First-principles data

Formula	Symmetry	Method	Result
tripotassium vanadate (K3VO4)	Pnma	r2SCAN meta-GGA	electron self-trapping energy 0.92 eV; depth of the self-trapped electron's level 2.10 eV; depth of the level of an electron self-trapped on V 2.10 eV
GaNbO6Pb	P312	r2SCAN+rVV10	formation energy -2.03 eV/atom
Cd3Cl16HgLi8	Pm	HSE06 hybrid DFT	calculated least direct gap 3.76 eV
InF3	R-3c	r2SCAN+rVV10, averaged at 300 K	mean hole mass 6.60 mₑ